DFT results

Au3C6N6PdRb (P312, No. 149) / vdW-DF3-opt2 (remark: doubtful: the average over energy may be far from the value at the Fermi level itself, and can even change the other way) / DOS within ~0.4 eV of E_F 0.330 states/eV per atom